Simulation summary

AlH(CH3)2F adsorbed on Al/Ru-terminated RuAl(110) by r2SCAN+rVV10//rev-vdW-DF2 (remark: the same calculation in rev-vdW-DF2 missed its lab check; the slab's lower magnetic state isn't used) → formation energy relative to Al(s), CH4(g), HF(g) and H2(g) -2.20 eV